| Crystal | System | Functional | Remark | s-orbital spin population in the atom's PAW sphere [electrons] | Spin-up minus spin-down p occupancy of the atom's PAW sphere [electrons] |
|---|---|---|---|---|---|
| low-density a-InGaZnO₄ model with ρ = 4.75 g·cm⁻³ | O atom (neighbours Ga at 1.85 Å (which has 4 O), Ga at 1.86 Å (4 O), Zn at 1.95 Å (3 O); 4.87 Å from the defect) at an O vacancy holding one H (charge 0; as H on metal; the missing O was bonded to 1 In and 3 Zn; nearest metals Zn at 1.8 Å, Zn at 1.9 Å, In at 2.1 Å, Zn at 2.3 Å and Zn at 3.4 Å) | LAK on r2SCAN geometries | a learned potential made the glass; this form is never the stable one in HSE06 | 0.007 | 0.049 |
| amorphous Ga2O3 | O atom (neighbours Ga at 1.83 Å (which has 5 O), Ga at 1.83 Å (4 O), Ga at 1.93 Å (4 O); 2.93 Å from the defect) at an O vacancy holding one H (charge 0; as H on metal; the missing O was bonded to 3 Ga; nearest metals Ga at 1.6 Å, Ga at 1.8 Å, Ga at 2.3 Å, Ga at 3.3 Å and Ga at 3.7 Å) | HSE06 on r2SCAN geometries | a learned potential made the glass; this form is never the stable one in HSE06 | 0.011 | 0.039 |